Simulation summary

[PBEsol] Zr2Co2NiIr (C2/m): energy of formation = -0.51 eV/atom
[PBEsol+D3(BJ)] hexagonal BO₃PSr₃ (P6₃/mmc): energy of formation = -2.60 eV/atom